First-principles data

amorphous InZnO_x (In/Zn = 1/5), O atom (bonded to 2 In and 2 Zn; 2.93 Å from the defect) at an O vacancy (charge 0; the missing O was bonded to 2 In and 2 Zn; nearest metals In at 1.7 Å, Zn at 1.9 Å, Zn at 2.1 Å, In at 2.9 Å and Zn at 3.2 Å) / LAK on r²SCAN geometries (remark: such values missed their lab check; a learned potential made the glass; it may ionize in a larger cell) / C_Q (e²qQ/h) of ¹⁷O -2.57 MHz
amorphous indium gallium zinc oxide with an atomic ratio of In:Ga:Zn = 1:3:2, Ga atom (bonded to 4 O; 3.96 Å from the defect) at an O vacancy holding one H (charge +1; as H on metal; the missing O was bonded to 2 Ga and 1 Zn; nearest metals Ga at 1.8 Å, Zn at 2.0 Å, Ga at 2.8 Å, Zn at 3.3 Å and Ga at 3.5 Å) / LAK on r²SCAN geometries (remark: such values missed their lab check; a learned potential made the glass; includes a lasting rearrangement of the glass) / C_Q(⁷¹Ga) 16.3 MHz
hydroxylated MgO(111) (13.1 bridging OH/nm²), F atom (bonded to W; one of 6 alike) of intact adsorbed WF6, adsorbate coverage of 1.09 per nm² / r²SCAN on r²SCAN+rVV10 geometries (remark: at best metastable, as a reacted form is lower; a bond of the surface opens; less sure, as electrons probably drifted into a level that the hole pulls down) / Bader charge of F with the core hole (hole charge included) 0.06 e / change in adsorbate Bader electron population from the ground state to the core-hole state (overestimates electron transfer) 0.31
monoclinic HfO2, Nb(Hf)-Al(Hf) associate, charge -1, spin 1/2, about C1 symmetry, nucleus: Hf with 7 O at 2.03 to 2.25 Å, 3.38 Å from the atom with the most spin / HSE (remark: hardly checked against measurements for such a metal; the isotropic part lacks core polarization) / ¹⁷⁷Hf principal hyperfine coupling constant (smallest in magnitude) 20.4 MHz / hafnium-177 hyperfine interaction tensor eigenvalue with the middle absolute value 21.3 MHz / hafnium-177 hyperfine interaction tensor eigenvalue farthest from zero 22.3 MHz
wurtzite GaN (space group P63mc), P on N's site next to interstitial H, net spin 1 μB at charge 0 and 0 μB at charge -1, in a metastable form at charge -1 / HSE (remark: one charge is never the lowest (negative U)) / total mass-weighted distortion ΔQ (0/-1) 2.34 amu^½ Å / largest single-atom relaxation between charge states 0 and -1 0.52 Å
HfO2/SiO2 on Si0.5Ge0.5(001) strained to Si, mean line of the regular O atoms inside the amorphous HfO2 in a stack / PBEsol on HSE06 geometries (remark: one small model of the interface; the alloy is an ordered stand-in) / standard deviation of per-atom O 1s shifts in the initial-state approximation 0.23 eV
the gas-phase oxidative addition Mo(C6H6)(CO)2 + HCl → MoH(C6H6)Cl(CO)2 / ωB97X-D3(BJ) (remark: the path may end in a higher isomer of the product) / ΔS of reaction at 1 bar and 298 K -141.4 J/(mol K) / zero-point vibrational energy contribution to the heat of reaction 8.4 kJ mol⁻¹
NO adsorbed on bare θ-TaN(0001), ending in Ta, coverage 1.12 per nm², intact / r²SCAN+rVV10 (remark: the surface is metastable, as it has a lower form; at best metastable, as a reacted form is lower in r2SCAN+rVV10) / surface deformation energy 0.08 eV / molecular deformation energy on adsorption 1.94 eV / interaction energy between the distorted adsorbate and distorted surface -7.00 eV / ΔEc,nl on adsorption (nonlocal dispersion term) -0.21 eV / ΔZPE of adsorption 0.04 eV / highest-frequency harmonic mode of the adsorbate 993 cm-1
reaction Ru(CH2CHCHCH2)(PhEt)* → Ru(PhEt)* + CH2CHCHCH2* on Ru(0001) precovered with 1.3 PhEt per nm², 1.59 nm² cell, PhEt: ethylbenzene / harmonic transition-state theory on rev-vdW-DF2 (remark: this method missed its lab check on clean surfaces' barriers; an adsorbate's ring lies on the surface, and has nearly left its metal; the barrier may be far too high, as the path may not begin at the reactant's lowest pose; DFT didn't follow the whole path; may be too fast, as any rise to the separated fragments isn't counted) / base-10 logarithm of the forward reaction rate constant in s⁻¹ at 200 °C 7.1 / base-10 logarithm of the forward reaction rate constant in s⁻¹ at 300 °C 8.0 / base-10 logarithm of the forward reaction rate constant in s⁻¹ at 400 °C 8.6
TaP(001) surface (space group I4_1md, tetragonal), NbAs-type structure, 17.1 Å slab relaxed in a 1×1 surface cell, cleaved between planes 1.90 Å apart, Ta-terminated on one side and P-terminated on the other, on the Ta-terminated face, for the Ta atom 0.92 Å below the topmost atom / r²SCAN (remark: r2SCAN probably overstates the clean faces' magnetism; the clean faces are a reconstruction, which may need heat to form) / out-of-plane displacement Δz from the bulk site (positive outward) -1.12 Å / in-plane displacement from the bulk position 1.66 Å / Bader charge 1.15 e / shortest tantalum-phosphorus distance 2.524 Å
glassy InGaZnO4, O atom (bonded to 1 In, 1 Ga and 1 Zn; 3.70 Å from the defect) at interstitial H (charge +1; as a hydroxyl; nearest metals Zn at 2.6 Å, In at 2.6 Å, Ga at 2.6 Å, In at 2.7 Å and Zn at 2.8 Å) / r²SCAN (remark: such values missed their lab check; a learned potential made the glass; includes a lasting rearrangement of the glass) / C_Q (e²qQ/h) of ¹⁷O 4.69 MHz / η (EFG) 0.41
amorphous Ga-Zn oxide (Ga:Zn = 1:5), O atom (bonded to 1 Ga and 3 Zn; 2.82 Å from the defect) at an O vacancy holding two H (charge +2; as one H on metal and a hydroxyl; the missing O was bonded to 2 Ga and 1 Zn; nearest metals Ga at 1.7 Å, Zn at 2.0 Å, Ga at 2.9 Å, Zn at 3.0 Å and Ga at 3.3 Å) / HSE06 on r²SCAN geometries (remark: such values missed their lab check; a learned potential made the glass) / C_Q (e²qQ/h) of ¹⁷O -3.31 MHz
amorphous GaZnO_x (Ga/Zn = 1/1), O atom (of a hydroxyl; neighbours Ga at 1.93 Å (which has 5 O), Zn at 1.98 Å (4 O), Zn at 2.31 Å (5 O); H at 0.972 Å; 0.97 Å from the defect) at interstitial H (charge -1; as a hydroxyl; nearest metals Zn at 2.4 Å, Ga at 2.4 Å, Zn at 2.4 Å, Zn at 2.6 Å and Ga at 3.2 Å) / HSE06 ΔSCF on r²SCAN geometries (remark: a learned potential made the glass; metals trap two of the electrons; includes a lasting rearrangement of the glass; without the cell's charged background, about 0.2 eV higher per unit of positive charge) / core-electron binding energy shift ΔCEBE of O 1s from the O mean in the defect-free film 1.67 eV
transition state for the protolysis reaction WBr5 + (CH3)3CNH2 → W((CH3)3CNH)Br4 + HBr in the gas phase, reaction path with spin multiplicity 2 / ωB97X-D3(BJ) / d(W–Br) of the breaking bond 2.87 Å / Mayer bond order of the breaking W–Br bond 0.44 / d(H–N) of the breaking bond 1.64 Å / Mayer bond order of the breaking H–N bond 0.14 / length of the forming W–N bond 1.99 Å / MBO of the forming W–N bond 1.05
bare Al(111) surface, C atom (in C3H9Si; bonded to 3 H and Si; one of 3 alike) of the adsorbed product of the step SiHMe3 → SiMe3* + H*, adsorbate coverage of 0.91 per nm² / r²SCAN+rVV10 (remark: the product may have lower forms) / minimum C–H bond length 1.09 Å / C-H bond length (max) 1.10 Å / C–Si bond length 1.88 Å / height relative to the topmost heavy atom of the surface before adsorption 3.5 Å
Mo3Si (space group Pm-3n, cubic), free-standing (100) slab, 1.41 nm thick,, 11-layer slab, Mo/Si-terminated on both sides, transport along the lower-conductivity in-plane <100> direction at 300 K / PBEsol on rescaled r²SCAN geometries (remark: not checked against measurements) / G_ball/W 13.1 G₀/nm / Sharvin conductance per unit cross section GSh/A 0.728 ×10¹⁵ S/m² / conductance per unit cross section relative to bulk in the ballistic limit 0.898 / conductivity relative to bulk at the same constant relaxation time 0.546
In vacancy near the pseudomorphic In0.5Ga0.5As/InP(001) interface, In0.5Ga0.5As side of interface 1, depth 2.2 Å, 4 As first neighbours / HSE (remark: one site in one model; a nearby site is lower; a lower state of another sort isn't counted; a broken-symmetry spin state; this method missed its lab check) / effective correlation energy U_eff at charge state -2 0.20 eV
polar orthorhombic (Pca21) ZrO2 with V on 6.25% of the cation sites and N on 3.12% of the anion sites, stress-free, one quasi-random Zr30V2O62N2 cell, uniform polarization reversal with oxygen crossing the cation planes, through Pbcm / r²SCAN+rVV10 / volume per cation at the transition state 32.82 Å^3 / calculated E_gap (at the transition state) 2.53 eV
bulk InP (F-43m) in which Ca substitutes for 6.25% of the In (N_Ca = 1.2×10²¹ cm⁻³), neutral dopants in a periodic supercell, lattice constants fixed at the undoped r2SCAN+rVV10 values, without SOC / r²SCAN (remark: the same calculation in HSE06 missed its lab check) / blue shift of the absorption edge 0.615 eV / m*_opt (holes) 0.750 m0 / ħω_p 1.50 eV
AlN(10-10) with all top-layer Al and N atoms singly terminated by NH2 and H, respectively, etch step *NH + HCl(g) → Cl (held as an anion, near the surface but with no covalent bond to it) + *NH-H (HCl splitting its H-Cl bond), computational cell spanning 0.93 nm² in the surface plane / HSE06-D3(BJ)//r²SCAN+rVV10 (remark: not checked against measurements; other bonds change too) / ΔE_rxn from isolated reactants to product -1.58 eV
amorphous In-Zn oxide (In:Zn = 2:1), O atom (bonded to 2 In and 2 Zn; 3.21 Å from the defect) at an O vacancy holding one H (charge -1; as H on metal; the missing O was bonded to 3 In; nearest metals In at 1.9 Å, In at 2.0 Å, In at 2.7 Å, Zn at 3.0 Å and Zn at 3.1 Å) / r²SCAN (remark: not checked against measurements; a learned potential made the glass; it may ionize in a larger cell; metals trap two of the electrons, and in HSE06 such forms are almost never as stable as charge +1; without the cell's charged background, about 0.2 eV higher per unit of positive charge; with the core hole its sign may differ) / ΔEB(O 1s, initial state) with respect to the pristine-film O average -0.11 eV / defect-induced initial-state shift in the O 1s binding energy of the same atom -0.19 eV
the gas-phase dissociative electron attachment e⁻ + Mo(CO)3(NH3) → Mo(CO)3⁻ + NH3 / CCSD(T)//ωB97X-D3(BJ) (remark: not checked against measurements) / thermodynamic threshold (T = 0 K) -0.03 eV
cubic Y2O3 (space group Ia-3), N on O's site next to Si on Y's site, charge -1, spin 1/2, on the Y site with 6 O at a mean 2.28 Å, about C1 symmetry, nucleus: Si with 3 O at 1.69 to 1.73 Å and 1 N at 1.74 Å, part of the defect, 3.77 Å from the atom with the most spin / PBEsol on HSE06 geometries (remark: this charge is never the stable one; the isotropic part lacks core polarization) / isotropic ²⁹Si hyperfine parameter A_iso -22.7 MHz / anisotropic ²⁹Si hyperfine constant b (A∥ = a + 2b) -0.72 MHz
amorphous Si2N2O surface bearing 1.7 NH2 groups, 3.4 OH groups and 3.4 NH groups per square nanometer, etch step (*O)2Si(OH)2 + H2O(g) → (*O)Si(OH)3 + *OH (H2O breaking the Si-O back bond, with a neighbouring group of the surface as the proton's relay; once the site has reacted with 1 H2O), surface Si with pre-reaction bonds to O of 1.60, 1.63, 1.63 and 1.63 Å, of which the 1.63 Å one breaks, lateral cell area 1.18 nm² / r²SCAN+rVV10 (remark: its edge-sharing tetrahedra may be unusually reactive; one patch of a glass that a learned potential made; one site of one small amorphous model; the surface is metastable, as it has a lower form) / calculated energy gap Eg of the thin slab with its surface states after reaction, before product desorption 4.41 eV